Crystal & Space group & Case & Functional & Remark & Result \\
\hline
monoclinic O$_{11}$Se$_{2}$V$_{2}$ & #15 & O monovacancy, Wyckoff site 8f, x = 0.15, y = 0.12, z = 0.91 & r2SCAN with HSE06 band edges & further charges may be stable & emission width at 300 K (electron capture at charge +1) 0.63 eV \\
Cd2B2O5 & P-1 & Ge on B's site, site 2i at 0.33 0.33 0.66 & r2SCAN with HSE06 band edges & - & emission width at 300 K (hole capture at charge -1) 0.68 eV \\
In3AsP2 & Cc & P vacancy, site 4a at 0.38 0.42 0.13 & r2SCAN+rVV10 with HSE06 band edges & further charges may be stable & emission width at 300 K (hole capture at charge -1) 0.27 eV \\
monoclinic Al$_{7}$InN$_{8}$ & #8 & Ni on the In site & HSE06 & - & emission width at 300 K (electron capture at charge 0) 0.57 eV \\
monoclinic CaGeO$_{5}$Ti & #15 & O monovacancy, 4e (0, 0.07, 0.25) & r2SCAN with HSE06 band edges & further charges may be stable; By its imaginary polar vibration the perfect crystal would distort at 0 K, and these numbers are for the undistorted form & emission width at 300 K (hole capture at charge +1) 0.69 eV \\
GaSe2 & P1 & I on Se's site, site 1a at 0.4 0.49 0.43 & r2SCAN+rVV10 with HSE06 band edges & - & emission width at 300 K (electron capture at charge +1) 0.38 eV \\
rhombohedral Hf$_{3}$S$_{8}$Zr & #166 & Nb on the Zr site & r2SCAN+rVV10 with HSE06 band edges & further charges may be stable & emission width at 300 K (hole capture at charge 0) 0.30 eV \\
θ-Al2O3 & C2/m & Al vacancy, site 4i at 0.09 0 0.3 & HSE06 & - & emission width at 300 K (electron capture at charge -2) 0.83 eV \\
LiScO2 & I41/amd & Li on Sc's site & r2SCAN with HSE06 band edges & further charges may be stable & emission width at 300 K (electron capture at charge -1) 0.75 eV \\
K3BAs2 & C2/c & Fe on K's site, site 8f at 0.2 0.45 0.98 & r2SCAN+rVV10 with HSE06 band edges & - & emission width at 300 K (electron capture at charge +1) 0.48 eV \\
monoclinic B$_{5}$Ca$_{3}$ClH$_{2}$Na$_{2}$O$_{18}$S$_{2}$ & #15 & Ca monovacancy, 4e (0, 0.39, 0.25) & r2SCAN with HSE06 band edges & - & emission width at 300 K (electron capture at charge -1) 1.05 eV \\
triclinic DyPSSe$_{3}$ & #2 & Dy self-interstitial & r2SCAN+rVV10 with HSE06 band edges & further charges may be stable & emission width at 300 K (electron capture at charge +3) 0.30 eV \\
2H-molybdenum diselenide & - & Mo monovacancy & r2SCAN+rVV10 with HSE06 band edges & The perfect crystal gains by a distortion that a defect or a carrier set off in another calculation, so it is probably unstable at 0 K, and these numbers are for the undistorted form & emission width at 300 K (electron capture at charge 0) 0.17 eV \\
monoclinic GeO$_{4}$Pd & #12 & Cr on the Pd site & r2SCAN+rVV10 with HSE06 band edges & - & emission width at 300 K (hole capture at charge -1) 0.40 eV \\
CaFe2O4-type strontium indate & - & antisite Sr on the In sublattice, direct coordinates 0.07 0.25 0.39, Wyckoff symbol 4c & HSE06 & - & emission width at 300 K (electron capture at charge 0) 0.59 eV \\
trigonal BaBi$_{2}$O$_{6}$ & #162 & K on the Ba site & r2SCAN with HSE06 band edges & - & emission width at 300 K (electron capture at charge 0) 0.59 eV \\